Calculated properties

[PBE+SOC] B2 AuZn (Pm-3m): density of states N(E) averaged over approximately EF ± 0.2 eV = 0.228 states/eV per atom, average Fermi velocity = 14.59 10⁵ m/s
[LDA (VWN)] HfTaN2 (P-6m2): density of states N(E) averaged over approximately EF ± 0.2 eV = 0.320 states/eV per atom, average Fermi velocity = 4.984 10⁵ m/s
[WC] AlB2-type scandium diboride: density of states N(E) averaged over approximately EF ± 0.2 eV = 0.304 states/eV per atom, average Fermi velocity = 6.061 10⁵ m/s
[r²SCAN] CsCl-type IrAl (remark: doubtful): density of states N(E) averaged over approximately EF ± 0.2 eV = 0.214 states/eV per atom, average Fermi velocity = 4.228 10⁵ m/s
[PBEsol] InCuO2 (R-3m), same cell size and shape as LaCuO2 (remark: doubtful): density of states N(E) averaged over approximately EF ± 0.2 eV = 0.240 states/eV per atom
[WC] Hf2ZrCN2 (P3m1): density of states N(E) averaged over approximately EF ± 0.2 eV = 0.275 states/eV per atom
[PBEsol] cubic titanium hydride, at 4.5 GPa: density of states N(E) averaged over approximately EF ± 0.2 eV = 0.548 states/eV per atom, average Fermi velocity = 1.980 10⁵ m/s, c11 = 139.3 GPa, c12 = 183.5 GPa, c44 = -17.40 GPa
[r²SCAN] B1 scandium arsenide, +1.2% (001) biaxial strain: density of states N(E) averaged over approximately EF ± 0.2 eV = 0.107 states/eV per atom, Drude ħω_p (rms average over x, y and z) = 2.466 eV, in-plane Drude plasma frequency = 2.434 eV, unscreened plasma frequency along c = 2.530 eV, ρ0λ averaged over transport directions = 56.66 10⁻¹⁶ Ω m², in-plane ρ0 × λ (⊥ c) = 57.94 10⁻¹⁶ Ω m²